Computed values

Crystal; Space group; Functional; Linear dichroism of the S K edge [Mb]; Depth of the S K edge's first peak under the conduction band by the Bethe-Salpeter equation [eV]
SiS₂F₁₂; #147; BSE on r²SCAN; 2.20; 7.3